| Formula | Symmetry | System | Functional | Result | experimental value |
|---|---|---|---|---|---|
| Cs7Rb2Ag3As2I6 | #166 | neutral I monovacancy (VI) | r2SCAN+rVV10 | vacancy-induced change in total magnetic moment 1 μ_B | - |
| Ca12HgPb3Sn4As6Se10 | #164 | - | r2SCAN+rVV10 | ΔHf -1.46 eV per atom | - |
| SrSc2AsS2 | #164 | - | r2SCAN | ρ_calc 4.08 g/cm3; decomposition energy (negative if stable) 43 meV atom⁻¹; cohesion energy 5.14 eV per atom; electronic density of states at the Fermi level N(EF) 0.25 per eV per atom | - |
| Ca6Mg2Sb2Te5 | #166 | - | r2SCAN+rVV10 | ΔHf -1.57 eV per atom | - |
| Ca3CdSe4 | #139 | (105) facet | r2SCAN+rVV10 | surface energy γ 0.71 J m-2 | - |
| Ca4Fe6Ni5 | P-62m | - | r2SCAN | K0 73 GPa | - |
| magnesium selenide (MgSe) | #194 | - | HSEsol | calculated direct band gap 2.90 eV; ρ_calc 3.55 g/cm3; decomposition energy (negative if stable) 56 meV atom⁻¹ | MgSe (rock salt, Fm-3m): density 4.2 g/cm³; MgSe (zincblende, F-43m): band gap 4.0 eV |
| K4BeAs2 | #166 | - | HSE06 | calculated direct band gap 1.63 eV; calculated Eg (with SOC) 1.56 eV | - |